DFT results

majindeite (Mg2Mo3O8), substitutional scandium impurity at the molybdenum site, 1-in-6 replacement; vdW-DF2 (remark: doubtful: it includes the strain energy of another functional's geometry); substitution energy: -3.49 eV
ordered In0.5Ga0.5Sn (P4/mmm), substitutional zinc impurity at the gallium site, 1-in-8 replacement; hybrid DFT (HSE06) (remark: doubtful: the k-mesh, or the interpolation on it, may be too coarse); substitution energy: 0.62 eV
Ga6AlP6As (R3m), Si substituting for Ga (site 3 of 6), 1 in 18; DFT (r2SCAN); substitution energy: 1.83 eV
Sr2Au5Al5 intermetallic (Pmmm), substitutional copper impurity at the gold site (next to 6 Al), 1-in-10 replacement; DFT-PBEsol; substitution energy: 0.79 eV